* InSbSe (Pm): r2SCAN+rVV10 and r2SCAN second-order elastic constant C44 8.3 GPa, second-order elastic constant C55 4.5 GPa, second-order elastic constant C66 16.7 GPa, second-order elastic constant C15 2.1 GPa, second-order elastic constant C25 -2.9 GPa, second-order elastic constant C35 -0.6 GPa
* La3Cu3Bi4 (I-43d): r2SCAN+rVV10 and r2SCAN second-order elastic constant C11 134 GPa, second-order elastic constant C12 39.0 GPa, second-order elastic constant C44 47.2 GPa